First-principles data

r2SCAN+U predicts that UCaRbBr₆ (P3̄1c, #163) has a band centre from the valence band top (filled shells, Br 4p) of -3.29 eV. DFT-r2SCAN gives ScAgSeS (R3m, #160) a band centre from the valence band top (filled shells, S 3p) of -2.94 eV. r2SCAN+rVV10 predicts that Tl₆Hg₂Se₂S (C2/m, #12) has a band centre from the valence band top (filled shells, Se 4p) of -2.24 eV, an electrons per atom (filled shells, S 3p) of 4.6 and a band centre from the valence band top (filled shells, S 3p) of -2.62 eV. r2SCAN+rVV10 predicts that PaK₃Se₈ (I4̄2m, #121) has a band centre from the valence band top (filled shells, Se 4p) of -2.53 eV. r2SCAN+rVV10 predicts that Ba₂GeP₂ (P2₁/c, #14) has a band centre from the valence band top (filled shells, P 3p) of -1.85 eV. r2SCAN+rVV10 gives InKS₂ (C2/c, #15) a band centre from the valence band top (filled shells, S 3p) of -1.37 eV. r2SCAN+rVV10 predicts that PaCs₃Cl₇ (Cm, #8) has a band centre from the valence band top (filled shells, Cl 3p) of -3.73 eV. r2SCAN+rVV10 gives RbCe2AgSe4 (Cmcm) a band centre from the valence band top (filled shells, Ce 4f) of -0.22 eV, an electrons per atom (filled shells, Se 4p) of 4.7 and a band centre from the valence band top (filled shells, Se 4p) of -2.73 eV. r2SCAN+rVV10 predicts that Rb2Tl2SnCl6 (C2/m) has a band centre from the valence band top (filled shells, Sn 5s) of -4.54 eV, an electrons per atom (filled shells, Sn 5p) of 1.3, an electrons per atom (filled shells, Cl 3p) of 5.6 and a band centre from the valence band top (filled shells, Cl 3p) of -2.40 eV. r2SCAN+rVV10 predicts that Ga₂SbTe₄ (P4/nnc, #126) has a band centre from the valence band top (filled shells, Sb 5p) of -3.05 eV, an electrons per atom (filled shells, Te 5s) of 1.8, a band centre from the valence band top (filled shells, Te 5s) of -10.87 eV, an electrons per atom (filled shells, Te 5p) of 4.2 and a band centre from the valence band top (filled shells, Te 5p) of -2.48 eV. r2SCAN+rVV10 gives FeBiBa₂Se₅ (Pnma, #62) a band centre from the valence band top (filled shells, Fe 3d) of -3.66 eV, an electrons per atom (filled shells, Se 4p) of 5.0 and a band centre from the valence band top (filled shells, Se 4p) of -1.88 eV. r2SCAN+rVV10 predicts that InRb₆As₃ (P2₁/m, #11) has a band centre from the valence band top (filled shells, As 4s) of -9.19 eV, an electrons per atom (filled shells, As 4p) of 4.5 and a band centre from the valence band top (filled shells, As 4p) of -0.86 eV. r2SCAN+rVV10 gives PrTlP₂S₇ (P2₁/c, #14) a band centre from the valence band top (filled shells, S 3p) of -2.27 eV. r2SCAN+U+rVV10 predicts that MnTl₂Cs₂Cl₆ (C2/m, #12) has a band centre from the valence band top (filled shells, Mn 3d) of -2.79 eV, an electrons per atom (filled shells, Cl 3p) of 5.6 and a band centre from the valence band top (filled shells, Cl 3p) of -2.05 eV. r2SCAN+rVV10 predicts that CeAgCsCl₆ (P3̄1c, #163) has a band centre from the valence band top (filled shells, Ce 4f) of -1.65 eV, an electrons per atom (filled shells, Cl 3p) of 5.4 and a band centre from the valence band top (filled shells, Cl 3p) of -2.26 eV. r2SCAN+U+rVV10 gives VTlCsCl₆ (C2, #5) a band centre from the valence band top (filled shells, V 3d) of -2.74 eV, an electrons per atom (filled shells, Cl 3p) of 5.4 and a band centre from the valence band top (filled shells, Cl 3p) of -2.10 eV. r2SCAN+rVV10 gives Pb₂Rb₂Te₂Se (C2/m, #12) a band centre from the valence band top (filled shells, Te 5s) of -10.66 eV, an electrons per atom (filled shells, Te 5p) of 4.7, a band centre from the valence band top (filled shells, Te 5p) of -2.04 eV, an electrons per atom (filled shells, Se 4p) of 5.0 and a band centre from the valence band top (filled shells, Se 4p) of -1.75 eV. r2SCAN+U+rVV10 gives KPbCuBr5 (C2/c) a band centre from the valence band top (filled shells, Cu 3d) of -3.50 eV, an electrons per atom (filled shells, Br 4p) of 5.5 and a band centre from the valence band top (filled shells, Br 4p) of -1.85 eV. DFT-r2SCAN gives Na2MnSn2S6 (C2/m) a band centre from the valence band top (filled shells, S 3p) of -2.75 eV. DFT-r2SCAN predicts that BaMnCm2S5 (I4/mcm) has a band centre from the valence band top (filled shells, Cm 5f) of -2.84 eV, an electrons per atom (filled shells, S 3p) of 4.9 and a band centre from the valence band top (filled shells, S 3p) of -2.53 eV. r2SCAN+rVV10 gives PbCs₂I₃Cl (Immm, #71) a band centre from the valence band top (filled shells, I 5p) of -1.51 eV, an electrons per atom (filled shells, Cl 3p) of 5.6 and a band centre from the valence band top (filled shells, Cl 3p) of -2.64 eV. r2SCAN+U+rVV10 predicts that MoAgTl₂Cl₆ (R3̄m, #166) has a band centre from the valence band top (filled shells, Mo 4d) of -2.76 eV, an electrons per atom (filled shells, Cl 3p) of 5.5 and a band centre from the valence band top (filled shells, Cl 3p) of -2.58 eV. r2SCAN+rVV10 predicts that CsCdCmSe₃ (Cmcm, #63) has a band centre from the valence band top (filled shells, Cm 5f) of -2.49 eV, an electrons per atom (filled shells, Se 4p) of 4.9 and a band centre from the valence band top (filled shells, Se 4p) of -1.59 eV. r2SCAN+rVV10 predicts that In₄HgI₂Br₂ (C2/m, #12) has a band centre from the valence band top (filled shells, I 5p) of -3.27 eV, an electrons per atom (filled shells, Br 4p) of 5.3 and a band centre from the valence band top (filled shells, Br 4p) of -3.97 eV. r2SCAN+rVV10 predicts that EuCaRb₂P₂ (P4̄m2, #115) has a band centre from the valence band top (filled shells, P 3p) of -2.26 eV. r2SCAN+rVV10 predicts that La₂Ba₂Se₅ (Cmce, #64) has a band centre from the valence band top (filled shells, Se 4p) of -1.69 eV. r2SCAN+rVV10 gives SrPbHgCl6 (P-31c) a band centre from the valence band top (filled shells, Cl 3p) of -1.82 eV. DFT-r2SCAN predicts that Ga₃AgAs₂Se₂ (P4̄m2, #115) has a band centre from the valence band top (filled shells, As 4s) of -11.25 eV, an electrons per atom (filled shells, As 4p) of 3.6, a band centre from the valence band top (filled shells, As 4p) of -3.33 eV, an electrons per atom (filled shells, Se 4p) of 4.6 and a band centre from the valence band top (filled shells, Se 4p) of -3.14 eV. r2SCAN+rVV10 predicts that KPbCuCl4 (P21/m) has a band centre from the valence band top (filled shells, Cu 3d) of -0.69 eV, an electrons per atom (filled shells, Cl 3p) of 5.6 and a band centre from the valence band top (filled shells, Cl 3p) of -3.36 eV. r2SCAN+rVV10 gives HfCuCsSe₂S (Cmcm, #63) a band centre from the valence band top (filled shells, Se 4p) of -3.09 eV, an electrons per atom (filled shells, S 3p) of 4.9 and a band centre from the valence band top (filled shells, S 3p) of -3.79 eV. r2SCAN+rVV10 predicts that BaCa2SnI8 (P2/m) has a band centre from the valence band top (filled shells, I 5p) of -1.72 eV. r2SCAN+U+rVV10 gives CoPbCsCl₅ (C2/c, #15) a band centre from the valence band top (filled shells, Co 3d) of -3.22 eV, an electrons per atom (filled shells, Cl 3p) of 5.6 and a band centre from the valence band top (filled shells, Cl 3p) of -1.97 eV.